Task: estimate the PBE result for a 2D sheet of CaH₂O₂ (in-plane εxx = εyy = +3%).
Answer: electron affinity 1.27 eV

Q: What does PBE give for a sheet of Mo2S3Se (+0.75% uniaxial strain along a shortest lattice vector) (remark: doubtful)?
A: The electron affinity is 3.98 eV.

Task: estimate the PBE result for a 2D sheet of HfZr₂S₆ (+1.5% in-plane uniaxial strain perpendicular to the shortest lattice vector).
Answer: electron affinity 5.30 eV

Task: estimate the r²SCAN result for a sheet of ZrSSe (remark: doubtful).
Answer: electron affinity 5.71 eV

Q: What does HSE06 give for a sheet of SnGaSbTe4 (remark: doubtful)?
A: The electron affinity is 4.41 eV.

Q: What does HSE06 give for a 2D sheet of WS₂ (in-plane εxx = εyy = +1%)?
A: The electron affinity is 3.99 eV.

Q: What does PBE0@PBE give for a 2D sheet of WTe₂?
A: The electron affinity is 2.89 eV.

Q: What does PW91 give for a 2D sheet of Sb₂Te₃?
A: The electron affinity is 4.42 eV.

Q: What does HSEsol give for a 2D sheet of GeSb₂Se₄ (remark: doubtful)?
A: The electron affinity is 4.81 eV.

Task: estimate the PBE result for a 2D sheet of MoSTe (remark: doubtful).
Answer: electron affinity 4.84 eV

Q: What does PBE give for a sheet of BiSbSeTe2 (+3.2% uniaxial strain in its plane, at right angles to a shortest lattice vector, other dimensions held) (remark: doubtful)?
A: The electron affinity is 4.83 eV.

Task: estimate the RPBE result for a 2D sheet of ScSbSeTe₂ (uniaxial strain εxx = -1%, x ∥ shortest lattice vector) (remark: doubtful).
Answer: electron affinity 4.66 eV

Task: estimate the HSE06@PBE result for a 2D sheet of In₂GaSe₂S (uniaxial strain εxx = -1.5%, x ∥ shortest lattice vector).
Answer: electron affinity 4.01 eV

Task: estimate the PBE result for a 2D sheet of WMoTe₄ (in-plane εxx = εyy = +2%).
Answer: electron affinity 3.94 eV

Task: estimate the HSE06@PBE result for a sheet of Sb4SSe5.
Answer: electron affinity 4.59 eV

Task: estimate the PBE result for a sheet of Al2SeS (remark: doubtful).
Answer: electron affinity 4.25 eV

Q: What does PBEsol give for a sheet of Bi2S3?
A: The electron affinity is 5.36 eV.

Q: What does r²SCAN give for a 2D sheet of HfTiS₆ (in-plane εxx = εyy = +2%) (remark: doubtful)?
A: The electron affinity is 5.18 eV.

Task: estimate the rev-vdW-DF2 result for a 2D sheet of GeSb₂S₄ (in-plane εxx = εyy = -0.5%) (remark: doubtful).
Answer: electron affinity 6.00 eV

Task: estimate the HSE06@PBE result for a sheet of CaZnCl4.
Answer: electron affinity 3.46 eV

Task: estimate the PBEsol result for a 2D sheet of MgGeSe₂ (remark: doubtful).
Answer: electron affinity 5.62 eV

Q: What does PBE give for a sheet of WSe2 (on the lattice of WS2)?
A: The electron affinity is 3.50 eV.

Task: estimate the PBE result for a 2D sheet of SnSSe (at the lattice parameters of PtSSe) (remark: doubtful).
Answer: electron affinity 5.27 eV

Q: What does PBE+SOC give for a sheet of InTe?
A: The electron affinity is 3.71 eV.